DFT results

orthorhombic Tm6Pd2Al (Immm) by r²SCAN -> enthalpy of formation -0.59 eV/atom
cubic Nb3Bi (Pm-3n) by Eliashberg theory (on r2SCAN's linear response, with PBEsol's spin-orbit correction) -> λ⟨ω²⟩ (r2SCAN, with any SOC correction) 221 meV², logarithmic average phonon frequency ω_log 18.5 meV
PrMgSn (I4/mmm) by r2SCAN, for the best-conducting or the mean polarisation (remark: above a zero of ε1 at 1.16 eV that is too damped to count) -> first plasmon energy Ep (best-conducting or mean polarisation) 12.89 eV
trigonal AlGeTe3 (P-31m) by a fit to the RPA's screening (on r2SCAN's bands) -> inverse screening radius 1.17 Å⁻¹